MnAu8Zn6 in R-3 / DFT-r2SCAN / states at Fermi level with spin-orbit coupling 0.28 per eV per atom
HfZrSn in P-62m / DFT-r2SCAN / states at Fermi level with spin-orbit coupling 0.47 per eV per atom
Ir4CuAl5 in P4/mmm / DFT-r2SCAN / states at Fermi level with spin-orbit coupling 0.19 per eV per atom / cohesive energy with spin-orbit coupling 5.60 eV/atom
In6Ga2Sn in C2/m / DFT-r2SCAN / states at Fermi level with spin-orbit coupling 0.45 per eV per atom
Ca2Pt7Si12 in P-3 / DFT-r2SCAN / states at Fermi level with spin-orbit coupling 0.25 per eV per atom / cohesive energy with spin-orbit coupling 5.13 eV/atom
TaNiRuZn in I-4m2 / DFT-r2SCAN / states at Fermi level with spin-orbit coupling 0.32 per eV per atom / cohesive energy with spin-orbit coupling 5.23 eV/atom
SrIr2In2 in P2_1/m / DFT-r2SCAN / states at Fermi level with spin-orbit coupling 0.52 per eV per atom
LaPtAl in Pnma / DFT-r2SCAN / states at Fermi level with spin-orbit coupling 0.43 per eV per atom / cohesive energy with spin-orbit coupling 5.31 eV/atom
Y4Ir in I4/m / DFT-r2SCAN / states at Fermi level with spin-orbit coupling 0.82 per eV per atom / cohesive energy with spin-orbit coupling 4.94 eV/atom
Ba2CaPt in Pnna / DFT-r2SCAN / states at Fermi level with spin-orbit coupling 0.46 per eV per atom
Sr2MnPt7P3 in I-4m2 / DFT-r2SCAN / states at Fermi level with spin-orbit coupling 0.35 per eV per atom
hexagonal YbCu5 in P6/mmm / DFT-r2SCAN / states at Fermi level with spin-orbit coupling 1.14 per eV per atom
AuSb in Fm-3m / DFT-r2SCAN / states at Fermi level with spin-orbit coupling 0.46 per eV per atom
Ta2Cr4C3As3 in C2/c / DFT-r2SCAN / states at Fermi level with spin-orbit coupling 0.48 per eV per atom
Au13Ga2 in P-1 / DFT-r2SCAN / states at Fermi level with spin-orbit coupling 0.30 per eV per atom
Am6HfO12 in R-3 / DFT-r2SCAN / states at Fermi level with spin-orbit coupling 0.64 per eV per atom